DFT results

[DFT (PBEsol)] wurtzite BeO, F incorporated on the O sublattice (F_O), net charge +1 e: fluorine–beryllium distance for the 3 closest beryllium neighbors = 1.80 Å, spring constant along the F–Be axis for each of the 3 nearest Be atoms = -0.7 eV/Å², separation between fluorine and its 4th closest neighboring beryllium atom = 1.88 Å, spring constant along the line from fluorine to the 4th closest beryllium atom = -1.7 eV/Å²